First-principles data

L12 FeNi3(111) slab (Pm-3m), 4.0 Å thin film | PBEsol (remark: doubtful) | density of states within about 0.2 eV of the Fermi level 1.151 states/eV per atom | spin polarisation near the Fermi level -69.49 %
CdHg3Te4 (P-43m) | PBEsol (remark: doubtful) | shear modulus (Hill average) 11.15 GPa | Young's modulus (Hill average) 30.71 GPa | Poisson's ratio (Hill average) 0.378 | longitudinal speed of sound in a polycrystal 2.774 km/s | transverse speed of sound in a polycrystal 1.230 km/s | elastic Debye temperature 127.0 K